DFT results

HSE06 gives Ca on Ga's site next to interstitial Li in beta-Ga2O3 (C2/m) (charge +1, spin 1/2, on the Ga site with 6 O at a mean 2.00 Å, about C1 symmetry, nucleus: Ga with 4 O at 1.80 to 1.91 Å, 1.91 Å from the atom with the most spin) (remark: the isotropic part lacks core polarization) a Fermi contact term for ⁶⁹Ga of -71.9 MHz and a dipolar hyperfine coupling T(⁶⁹Ga) (A∥ = A$_{iso}$ + 2T) of 1.86 MHz.
r2SCAN on HSE06 geometries gives Ru$_{Al}$ in α-Al$_{2}$O$_{3}$ (R$\bar{3}$c, rhombohedral) (charge 0, spin 1/2, about C3 symmetry, nucleus: O with 4 Al at 1.84 to 1.98 Å, 3.84 Å from the atom with the most spin, mean of 3 alike) a ¹⁷O quadrupole coupling constant of 2.18 MHz and a spin density integrated over the atom's Voronoi cell of 0.002 electrons.
RPBE//r2SCAN+rVV10 gives the removal of one surface atom as Ru(g) on initially clean Ru(10$\bar{1}$0) after adsorption of 4.4 I atoms per nm² (in-plane supercell area: 0.92 nm2) (remark: not checked against measurements; an upper bound; r2SCAN+rVV10's magnetism here may be an artefact) a removal energy at the easiest site found, with any ligands taken from the surface of 7.11 eV.
RPBE on r2SCAN geometries gives the recoil ejection of ZnCl from the surface of reconstructed OH-terminated amorphous InGaZnO$_{4}$ surface with 3.4 HCl/nm² added (whole ZnCl group kicked along the outward surface normal, 2 Zn–O bonds to the surface, group's Zn atom 1.08 Å below the topmost atom, 1.16 nm² cell, 0 K) (remark: not checked against measurements; a learned potential made the glass) an unrelaxed removal energy of neutral ZnCl (all atoms fixed) of 4.82 eV.